- NbTaSc2O8 (C2): r2SCAN electron effective mass 2.50 m₀
- Ni2Ti2GeSi (P2_1/m), +1% biaxial strain in the (010) plane: PBEsol V/N 13 A^3/atom
- Hg3STe2 (P3m1), +1.5% uniaxial strain along [0001], other dimensions held: PET-OMAD-S (machine-learned potential) strain energy per atom 1.688 meV/atom, uniaxial stress (tension positive) 1.122 GPa
- Al2ScYO6 (P-3m1), -2.4% biaxial strain in the (10-10) plane: HSE06 calculated band gap 5.8 eV